Computed values

r2SCAN meta-GGA gives an O atom (bonded to 1 In, 1 Ga and 1 Zn; 3.86 Å from the defect) at interstitial H (charge +1; as a hydroxyl; nearest metals Ga at 2.5 Å, Ga at 2.6 Å, Zn at 2.6 Å, In at 2.7 Å and Ga at 2.9 Å) in low-density a-InGaZnO4 (ρ = 5.24 g/cm³) (remark: not checked against measurements; a learned potential made the glass; without the cell's charged background, about 0.2 eV higher per unit of positive charge; with the core hole its sign may differ) an O 1s binding energy shift without final-state effects, relative to the O average in the defect-free film of 0.29 eV and a ΔE_B(O 1s, initial state) with respect to the same site in the defect-free cell of 0.29 eV.